| formula | method | remark | result |
|---|---|---|---|
| Cmc21 Cs2Se3 (110) on a R3m Sb2TeSe2 (0001) substrate | r2SCAN+rVV10 with HSE06 band edges | this method missed its lab check | valence offset (film less substrate) 0.12 eV |
| R3m GeTe (11-20) on a P-3m1 CaMg2As2 (10-11) substrate | r2SCAN+rVV10 with HSE06 band edges | this method missed its lab check | valence offset (film less substrate) -0.02 eV |
| Pnna BiNbO4 (010) on a Pbam Bi2Al4O9 (010) substrate | r2SCAN+rVV10 with HSE06 band edges | this method missed its lab check | valence offset (film less substrate) -0.03 eV; conduction offset (film less substrate) 0.19 eV |
| P3121 GeO2(10-10) on R-3 CaSnO3(0001) | r2SCAN+rVV10 with HSE06 band edges | - | valence offset (film less substrate) -0.01 eV; conduction offset (film less substrate) 0.63 eV |
| Fd-3m ZnAl2O4 (100) on a R-3m NaInSe2 (10-14) substrate | r2SCAN+rVV10 with HSE06 band edges | this method missed its lab check | valence offset (film less substrate) -1.75 eV |
| I-42m Cu2ZnSiTe4 (001) on a Fm-3m PbSe (100) substrate | r2SCAN+rVV10 with HSE06 band edges | this method missed its lab check | valence offset (film less substrate) 0.16 eV; conduction offset (film less substrate) 0.89 eV |
| Cmcm BaZnOS (010) on a Fd-3m Ge (100) substrate | r2SCAN+rVV10 with HSE06 band edges | this method missed its lab check | valence offset (film less substrate) -3.16 eV; conduction offset (film less substrate) -0.45 eV |
| I-42d AgGaSe2 (101) on an I-42d MgGeAs2 (101) substrate, lattice match 2 | r2SCAN+rVV10 | this method missed its lab check | valence offset (film less substrate) -0.08 eV |